Computed values

At the HSE06//r²SCAN+rVV10 level, the removal of one surface atom as SiF4(g) on α-cristobalite SiO2(101) (initially 4.9 F/nm²) after 3.7 (O → 2 F) exchanges per nm² (1.63 nm² supercell) (remark: not checked against measurements; an upper bound) shows a removal energy (at the easiest site found, with any ligands taken from the surface) of 1.45 eV. At the r²SCAN+rVV10 level, lead-doped tetragonal ZrO2 (space group P42/nmc) with Pb on 3.12% of its cation sites and compensating vacancies on 1.56% of its O sites (unstressed, disorder represented by a single Zr31PbO63 quasirandom cell) shows a mean Bader charge of Pb of 1.35 e, a mean Bader charge of Zr of 2.69 e and a mean Bader charge of O of -1.35 e. At the rev-vdW-DF2 level, B–hfac bond cleavage on Ru(0001) (BOC(CF3)(CHC(CF3)(O))* → hfac* + B*) (hfac: hexafluoroacetylacetonate) (remark: this method missed its lab check; the barrier may be too low, as DFT didn't follow the whole path) shows an activation barrier from the adsorbed reactant of 1.18 eV. According to transition-state theory on optB88-vdW//r²SCAN+rVV10, the reaction MoOF5* + H2 → MoHOF4* + HF on amorphous Al2O3 with 7.2 OH per nm², carrying the product of MoF6 → MoF5* + F* (with one of the surface's O pulled off it and onto the Mo in the product's settled form, so that the unit has no bond to the surface) (cell footprint 1.11 nm², gas pressure set to 10 Pa) (remark: not checked against measurements; one patch of a glass that a learned potential made; the precursor's own reaction is doubtful; the slab has a lower form) has a log10 of the net rate per site in s⁻¹, ignoring competing reactions (150 °C) of -17.3, a log10 of the net rate per site in s⁻¹, ignoring competing reactions (250 °C) of -13.5, a log10 of the net rate per site in s⁻¹, ignoring competing reactions (350 °C) of -11.0 and a log10 of the net rate per site in s⁻¹, ignoring competing reactions (450 °C) of -9.1. At the LAK on r²SCAN geometries level, an In atom (with a share of the trapped electrons; neighbours O at 2.11, 2.17, 2.20 and 2.21 Å; nearest metal In at 2.86 Å; 3.76 Å from the defect) at an O vacancy holding one H (charge -1; as H on metal; the missing O was bonded to 1 In and 2 Ga; nearest metals Ga at 1.9 Å, In at 2.0 Å, Ga at 2.7 Å, Zn at 3.1 Å and Zn at 3.3 Å) in amorphous In-Ga-Zn oxide (In:Ga:Zn = 2:1:1) (remark: such values missed their lab check, which had only other elements; a learned potential made the glass; it may ionize in a larger cell; metals trap two of the electrons, and in HSE06 such forms are almost never as stable as charge +1; the sign means little, as η is near 1) shows a quadrupole coupling C_Q of ¹¹⁵In of 251 MHz and a field-gradient asymmetry η of 0.92. According to rev-vdW-DF2, the band of the In-F stretch of F bonded to In (one mode per cell) on fluorinated bixbyite In2O3(111), with 10.1 F per nm² (1.8 nm² surface cell) (remark: such values missed their lab check in r2SCAN+rVV10; one of several forms of this termination) has a harmonic wavenumber of 540 cm-1. According to RPBE-D3//r²SCAN+rVV10, SiCl4 adsorbed on GaN(0001) with 3/4 ML F (three F per four top Ga atoms) (coverage 0.95 per nm², reacted: split into SiCl3 (on F) and Cl (on Ga), 1 Si-Cl bond opened) (remark: not checked against measurements; the slab has an unscreened polarization field; other products may be lower) has a reactive adsorption energy from the gas (negative if exothermic) of -1.28 eV. According to DD-PBE0 on HSE06 geometries, F_{C}–O_{i} in 4H-CSi (4H polytype, charge 0, spin 1/2, on the quasi-cubic site of C, about Cs symmetry, nucleus: Si with 4 C at 1.89 to 1.91 Å, 3.15 Å from the atom with the most spin) (remark: probably depends on the cell's size; the isotropic part lacks core polarization) has an isotropic ²⁹Si hyperfine coupling a of -105 MHz and an axial ²⁹Si hyperfine coupling b (A∥ = a + 2b) of -0.71 MHz. According to rev-vdW-DF2, Ag substituting for one Cu atom at a depth of 3.7 Å in Cu(110) (remark: this method missed its lab check on pure metals) has a substitution energy (Ag taken from solid Ag, Cu returned to solid Cu) of 0.41 eV. According to HSE, tetragonal (P42/nmc) HfO2 with Gd on 12.5% of the cation sites and Nb on 12.5% of the cation sites (stress-free, one quasi-random Hf24Gd4Nb4O64 cell) (remark: not checked against measurements; the tetragonal cell is distorted, and is tetragonal only on average; 4f levels left out) has a theoretical band gap (counting any defect levels) of 4.9 eV. At the transition-state theory on optB88-vdW//r²SCAN+rVV10 (no better than guessing on published processes) level, the initial uptake of SnCl4 with no inhibitor on bare Si(100), with buckled dimers (p(2×2)) versus amorphous Si2N2O with 1.7 NH2, 3.4 OH and 3.4 NH per nm² (precursor gas at 10 Pa) (remark: r2SCAN+rVV10 missed its lab check on sticking probabilities; first steps on ideal surfaces, not a film's selectivity; one patch of a glass that a learned potential made; the slab has a lower form; this approach missed its lab check on selectivity; uptake on Si2N2O may be too high; uptake on bare Si may be too high) shows a log10 of the uptake rate on bare Si over that on Si2N2O (250 °C) of 1.7, a log10 of the uptake rate on bare Si over that on Si2N2O (400 °C) of 2.3 and a log10 of the uptake rate on bare Si over that on Si2N2O (550 °C) of 2.7. According to TASK on r²SCAN geometries, InGaZnO4 (space group R3m) doped with 1.4×10²¹ cm⁻³ Ti on 11.1% of the Ga sites (gallium and zinc occupying different crystal layers, neutral dopant superlattice, r2SCAN cell parameters of the undoped host, SOC excluded) (remark: the same calculation in HSE06 missed its lab check; dopant states pin the Fermi level, so the carrier count is an estimate) has a theoretical change in the band gap on doping (between the host-like band edges) of 0.117 eV. According to r²SCAN+rVV10, an Ir atom (in C10H14IrO4; bonded to 4 O, and to 2 N of the surface) of the adsorbed product of the step N-H* + Ir(acac)3 → N-Ir(acac)2* + Hacac on β-Si3N4(0001) with 6.0 NH2 and 6.0 NH per nm² (coverage 0.67 per nm²) (remark: the product may have lower forms) has a shortest bond length Ir-O of 2.01 Å, a longest bond length Ir-O of 2.06 Å, a shortest bond length Ir-N (to the surface) of 2.08 Å, a longest bond length Ir-N (to the surface) of 2.19 Å and a height above the adsorbate-free surface's top heavy atom of 1.6 Å. At the GGA-PBEsol level, a (301) slab of Rh in Fm-3m (vicinal to (100), no surface reconstruction) (remark: not checked against measurements) shows a surface energy of 3.0 J/m². According to r²SCAN+rVV10, a surface O atom (bonded to Ga and In, and to Al of the adsorbate; 1.2 Å below the adsorbate-free surface's top heavy atom) beside the adsorbed product of the step O-H* + AlMe3 → O-AlMe2* + CH4 on am-InGaZnO4 with a surface OH concentration of 6.9 per nm² (surface coverage 0.86 nm⁻²) (remark: one small patch, and a learned potential made the glass; the surface is metastable, as it has a lower form; the product may have lower forms) has a bond length O-Ga of 1.81 Å, a bond length O-In of 2.12 Å and a bond length O-Al (to the adsorbate) of 1.82 Å. According to r²SCAN+rVV10+SOC, N_Se in a puckered SnSe single layer without substrate (remark: such values missed their lab check) has a transition level above valence band (+1/-1) of 0.17 eV, a transition level below conduction band (+1/-1) of 1.13 eV and a transition level relative to the vacuum level (+1/-1) of -4.47 eV. According to r²SCAN ΔSCF on r²SCAN+rVV10 geometries, a surface O atom (bonded to 2 H and 2 La; donating an H bond to O, donating an H bond to S; 0.1 Å above the adsorbate-free surface's top heavy atom) beside reacted EtSH (split into C2H5S (on La) and H (on O)) on hydroxylated hexagonal La2O3(0001), with 10.0 OH per nm² (coverage 0.83 per nm²) (remark: its lab check passed, but had no case like this; one of several forms of this termination; the surface is metastable, as it has a lower form; other products may be lower; a little less sure, as it converged slowly) has a core-level O 1s binding energy (from the vacuum level of the adsorbate-free surface, calibrated to one measured line) of 535.98 eV. According to CCSD(T)//ωB97X-D3(BJ), the gas-phase dissociation InH(NMe2) → In(NMe2) + H (remark: not checked against measurements) has a bond dissociation energy at 0 K of 1.03 eV. At the LAK + Landauer transport level, Sn at the Σ3 (111)[1-10] symmetric tilt grain boundary in bcc Mo (substitutional (Mo replaced), solute loading 1.45 atoms per nm²) (remark: the same calculation in r2SCAN missed its lab check on pure metals' clean boundaries; may not be converged) shows a specific resistance added to the clean boundary's of 0.084 fΩ m², a specific resistance of 0.891 fΩ m², a mean electron reflection probability of 50.8 % and a Landauer conductance per area of 0.5709 ×10¹⁵ S/m². At the rev-vdW-DF2//PBE0-D3(BJ) level, the gas-phase reaction Ru(CH2CHCH2)2(cod) → Ru(CH2CHCH2)(cod) + CH2CHCH2 (cod: 1,5-cyclooctadiene) (remark: not checked against measurements) shows a reaction enthalpy at 298 K of 254.5 kJ/mol. At the HSE06 on r²SCAN+rVV10 geometries level, a substrate-free HfO2 film 6 cation layers thick, cut parallel to the (110) plane of the monoclinic P21/c crystal (no adsorbates) (remark: not checked against measurements; the k-mesh can miss a band edge) shows an electron affinity (from the bulk band edge, mean of both faces) of 1.18 eV. According to ωB97M-V without VV10//ωB97X-D3(BJ), gaseous Ru(PF3)2 (name: bis(trifluorophosphine)ruthenium) (remark: a ground state's spin is unsure) has a dipole moment of 3.84 D. According to transition-state theory on optB88-vdW//r²SCAN+rVV10, bis(ethylcyclopentadienyl)ruthenium adsorbed on a full inhibitor layer of pyridine (bound by pyridine + H* → C5H6N*; 1.4 per nm²), less one molecule per cell, on amorphous TiO2 with 4.1 OH per nm² (1.46 nm² cell) (remark: not checked against measurements; one patch of a glass that a learned potential made; with estimated vibrations) has a Arrhenius activation energy of molecular desorption (250 °C) of 1.02 eV, a log10 of the rate constant of molecular desorption in s⁻¹ (150 °C) of 6.0, a log10 of the rate constant of molecular desorption in s⁻¹ (250 °C) of 8.4 and a log10 of the rate constant of molecular desorption in s⁻¹ (350 °C) of 9.9. According to r²SCAN+rVV10, one zinc atom on free-standing monolayer 1H-WS2 with a vacancy of one tungsten and three of its sulfur neighbours (cut from the upper face) (at the top of the penetration barrier) has a height above the sheet's mid-plane of -0.38 Å, a Bader charge of Zn of 0.69 e, a Hirshfeld moment of Zn of 0.00 μB, a net spin moment of 0 μB, a shortest Zn-S distance of 2.21 Å and a shortest Zn-W distance of 2.98 Å. According to r²SCAN, Ge:In (Fd-3m, [In] = 6.8×10²⁰ cm⁻³, 1.56% of Ge sites) (periodically repeated neutral dopants, lattice constants fixed at the undoped r2SCAN values, no SOC, L-point conduction band edge) (remark: not checked against measurements) has a number of free holes per dopant of 1. According to r²SCAN ΔSCF on r²SCAN+rVV10 geometries, a C atom (in C6H18N3Si; bonded to 3 H and N; C-N 1.45 Å) of reacted SiH(NMe2)3 (split into C6H18N3Si (on Ir) and H (on Ir)) on bare (111)-oriented iridium surface (surface coverage 0.98 nm⁻²) (remark: not checked against measurements; other products may be lower) has an initial-state part of the C 1s shift (relative to C bonded to 3 H and N in gaseous SiH(NMe2)3, after adding the adsorbate-free surface's work function) of 1.72 eV. According to optB88-vdW//rev-vdW-DF2, the reaction NH3* → NH2* + H* on Si-terminated IrSi(011) (axes b < a < c) (remark: the same calculation in rev-vdW-DF2 missed its lab check) has an activation barrier from the adsorbed reactant of 0.77 eV and an energy of the transition state relative to the gas-phase reactant of -0.44 eV. According to DFT-LDA, P21/c HfO2 with 3.12% of the cations replaced by Cd, charge-balanced by O vacancies at 1.56% site concentration (unstressed, disorder represented by a single Hf31CdO63 quasirandom cell) (remark: not checked against measurements) has an energy relative to the polar Pca21 phase of -47.3 meV per formula unit. According to harmonic transition-state theory on optB88-vdW//rev-vdW-DF2, CH3CH* → CH3* + CH* on Pt(111) (remark: the same calculation in rev-vdW-DF2 missed its lab check on barriers) has a log10 of the forward rate constant in s⁻¹ (200 °C) of 0.2, a log10 of the forward rate constant in s⁻¹ (300 °C) of 2.4, a log10 of the forward rate constant in s⁻¹ (400 °C) of 4.0 and a log10 of the backward rate constant in s⁻¹ (300 °C, per site at unit coverages) of -1.8. According to r²SCAN+rVV10, (0001)-oriented wurtzite-type AlN between Co(0001) electrodes at zero bias (8 cation planes thick, hcp Co strained to fit the film, abrupt single-domain model, planes counted from the interface that the polarization points away from) (remark: not checked against measurements; an electrode reconstructed) has an out-of-plane polar cation-anion offset in cation plane 7 of 0.59 Å and an out-of-plane polar cation-anion offset in cation plane 8 of 0.63 Å. According to GGA-PBEsol, tetragonal P42/nmc ZrO2 co-doped with La on 6.25% of cation sites and F on 3.12% of anion sites (unstressed, disorder represented by a single Zr30La2O62F2 quasirandom cell) (remark: not checked against measurements) has a shortest edge of the pseudocubic cell of 5.106 Å, a middle edge of the pseudocubic cell of 5.124 Å and a longest edge of the pseudocubic cell of 5.212 Å. At the rev-vdW-DF2 on r²SCAN+rVV10 geometries level, the reaction Si-O + H2O → Si-OH + H-O of one molecule with one Si-O bond in fluorinated silicate glass (SiOF) containing 7 at.% F (Si36F8O68 cell) (site selected as typical, Si–O distance 1.63 Å, first shell of 4 O for the attacked Si and 2 Si for the leaving O, Si–O–Si = 130°) (remark: barely checked against measurements; the glass is a bond-switching model; probably about 0.2 eV too low, to judge by coupled cluster on molecules) shows a transition-state energy (relative to the free gas and the empty glass) of 1.40 eV and an activation barrier (from the molecule's lowest state beside the bond) of 0.98 eV.